DFT results

1. C2 on the Al/Cu-terminated (101) facet of the θ phase of CuAl2: rev-vdW-DF2 (remark: the surface itself rearranges) minimum adsorbate–surface C–Cu distance 2.03 Å, minimum adsorbate–surface C–Al distance 2.01 Å, d(C–C) in the adsorbate 1.32 Å